DFT results

- bare RuAl(110), C atom (bonded to 2 H and C, and to 2 Ru of the surface) of intact adsorbed C2H4, coverage 1.00 per nm²: r2SCAN+rVV10 min. C-H bond distance 1.09 angstrom, longest C–H bond 1.14 angstrom, r(C-C) 1.44 angstrom, shortest adsorbate–surface C–Ru distance 2.25 angstrom, longest C–Ru bond length to the surface 2.39 angstrom, height above the topmost non-hydrogen atom of the adsorbate-free surface 1.8 angstrom
- a-InGaZnO<sub>4</sub> cooled at a rate of 270 × 10¹² K/s, Zn atom (neighbours O at 1.85, 1.88, 2.08 and 2.09 Å; nearest metal In at 3.10 Å; 2.75 Å from the defect) at interstitial H (charge +1; as a hydroxyl; nearest metals In at 2.4 Å, In at 2.6 Å, Zn at 2.8 Å, Zn at 2.8 Å and Ga at 2.8 Å): LAK on r2SCAN geometries (remark: such values missed their lab check; a learned potential made the glass) nuclear quadrupole coupling constant C_Q of ⁶⁷Zn -30.6 MHz, quadrupole asymmetry parameter η 0.78
- SiOCH, modeled as methylated amorphous SiO<sub>2</sub> with 2.8 Si-CH<sub>3</sub> and 1.4 OH per nm², reaction O-H* + SiH3Me → O-SiH2Me* + H2 (SiH3Me = methylsilane), 10 Pa gas pressure, 1.45 nm² cell: transition-state theory on rev-vdW-DF2//r2SCAN+rVV10 (remark: not checked against measurements; one patch of a glass that a learned potential made; the slab may have a lower form) log10 of the desorption rate constant of the gaseous product in s⁻¹ at 250 °C 12.6
- amorphous Ta<sub>2</sub>O<sub>5</sub> with 4.7×10¹⁴ OH/cm², reaction O-H* + Ru(EtCp)2 → O-Ru(EtCp)* + EtCpH (Ru(EtCp)2 = bis(ethylcyclopentadienyl)ruthenium) at a full inhibitor layer of butylphosphonic acid (bound by BuPO3H2 + OH* → PC4H10O3* + H2O; 4.7 per nm²), less one molecule per cell,, 10 Pa gas pressure, 1.27 nm² cell: transition-state theory on HSE06-D3(BJ)//r2SCAN+rVV10 (remark: not checked against measurements; from a constrained structure, not a true saddle; one patch of a glass that a learned potential made; the reference layer relaxed to a lower form; the separated products may be too high; the slab has a lower form; with estimated vibrations) log10 of the net rate per site in s⁻¹ at 150 °C, for this reaction in the absence of competing ones -32.3, log10 of the net rate per site in s⁻¹ at 250 °C, for this reaction in the absence of competing ones -26.6, log10 of the net rate per site in s⁻¹ at 350 °C, for this reaction in the absence of competing ones -22.7
- magnesium–niobium neutral-atom pair in isolation, lowest-energy state found, separate α and β spatial orbitals: scalar-relativistic r2SCAN net number of unpaired electrons at 0.5 Å 3, net number of unpaired electrons at 0.6 Å 1, net number of unpaired electrons at 0.7 Å 1, net number of unpaired electrons at 0.8 Å 1, net number of unpaired electrons at 0.9 Å 1, net number of unpaired electrons at 1 Å 3
- monoclinic (P21/c) Hf0.5Zr0.5O2 with Ga on 6.25% of the cation sites and F on 3.12% of the anion sites, stress-free, one quasi-random Hf15Zr15Ga2O62F2 cell: r2SCAN+rVV10 effective coordination number (ECN) of O 3.4, mean bond length of oxygen atoms 2.120 angstrom, effective coordination number (ECN) of F 3.0, mean bond length of fluorine atoms 2.225 angstrom
- diamond cubic Si, single vacancy adjacent to a H interstitial, total magnetic moment 1 μB for q = 0 and 2 μB for q = -1: r2SCAN (remark: the spin is unsure) configuration coordinate displacement ΔQ for the 0/-1 transition 3.23 amu^½ Å, maximum atomic displacement between charge states 0 and -1 0.26 angstrom
- pristine monoclinic HfO<sub>2</sub>(-111), etch step Br2(g) → Br (on 1 Hf and 1 O) + Br (on 2 Hf) (Br2 breaking its Br-Br bond), in-plane supercell area: 1.31 nm2: r2SCAN+rVV10 ΔZPE of adsorption before reaction 0.02 eV, zero-point vibrational energy correction to the reaction energy, separated reactants to product 0.02 eV
- SiO<sub>2</sub> on polar 4H-SiC surfaces, O atom (bonded to 3 Si at 1.75 to 1.78 Å; 1.8 Å from the defect's centre; 4.0 Å into the amorphous SiO2 from the interface at the Si face (0001) of 4H-SiC) at a Si dangling bond (backed by three O) (charge +1; 4.3 Å into the amorphous SiO2 from the interface at the Si face (0001) of 4H-SiC) in a stack: HSE06 ΔSCF (remark: atoms' shifts narrowly missed their lab check; one small model of the interface) O 1s XPS peak shift toward higher binding energy from the average position inside the amorphous SiO<sub>2</sub> before the defect is introduced 2.74 eV
- PbTiO<sub>3</sub>(001) thin-film capacitor (polar tetragonal P4mm phase) with Ni-terminated NiAl(001) electrodes at zero bias (short circuit), thickness 17 cation planes, terminated by TiO<sub>2</sub>, NiAl in the CsCl structure strained to match the ferroelectric, abrupt junctions, single-domain state: PBEsol with a finer k-mesh on r2SCAN+rVV10 geometries (remark: the same calculation in r2SCAN+rVV10 missed its lab check; carriers spilled into the film in r2SCAN+rVV10, so barriers and fields reflect a pinned band edge, not the interface; includes any change in the interface's bonding) electron barrier with polarization pointing away from the electrode minus that with it pointing toward the electrode 0.98 eV
- an adlayer of atomic Br on Si/Ti-terminated C54-TiSi2(131) (axes a < b < c), 1.11 nm² cell: r2SCAN+rVV10//rev-vdW-DF2 (remark: not checked against measurements; the surface itself rearranges) average formation energy per adsorbate at a coverage of 10.9 nm⁻², relative to gas-phase Br<sub>2</sub> -1.47 eV
- the reaction chd* → cyclo[CH2CHCHCHCHCH]* + H* on Ru/Si-terminated CsCl-type RuSi(110), chd: 1,3-cyclohexadiene: r2SCAN+rVV10//rev-vdW-DF2 (remark: the same calculation in rev-vdW-DF2 missed its lab check) activation energy from the adsorbed reactant 0.97 eV, E<sub>TS</sub> relative to the gas-phase reactant -0.70 eV